Calculated properties

SiOCH model surface of methylated a-SiO$_2$ (2.8 Si-CH$_3$/nm², 1.4 OH/nm²), benzenethiol adsorbed, in-plane cell area 1.45 nm², pressure of the gas 10 Pa by transition-state theory on optB88-vdW//r2SCAN+rVV10 (remark: not checked against measurements; one patch of a glass that a learned potential made; the slab may have a lower form) → log10 of the equilibrium fractional coverage of the molecular (non-dissociated) precursor state at 250 °C, ignoring its reactions -3.9